DFT results

With DFT-PBEsol, we obtain for Au$_{2}$In$_{4}$Ag$_{3}$Sn (No. 38) (remark: doubtful) an electronic density of states near the Fermi level (within about 0.4 eV) of 0.367 states/eV per atom.